Calculated properties

At the B3LYP-D4/C-PCM level, the second transition state in the aqueous oxidation of the Si-Si bond of SiH(OSiH3)(SiH3)-SiH3 (a cluster model of silicon's native oxide) by H2O2 with HF (3 further explicit waters, etchant at 1 mol/L, its parts already together, multistep oxidation; at this point: Si-O forms, Si-Si breaks, O-O breaks and 2 H transfers) shows a length of the Si–Si bond to the leaving group of 2.436 angstrom and a modulus of the imaginary frequency ωi of 512 cm-1.